alpha-antimony telluride, substitutional vanadium impurity at the antimony site by r2SCAN+rVV10 => V–Te nearest-neighbour bond length for charge -1 2.83 angstrom, displacement of V from the lattice site in charge state -1 0.22 angstrom
vanadium on Mo's site in free-standing monolayer 2H-MoTe2 by DFT-HSE06 (remark: such sites, shapes and spins missed their lab check) => d(V–Te) to the nearest neighbour at q = -1 2.68 angstrom, Bader charge of V for the defect in charge state -1 1.07 e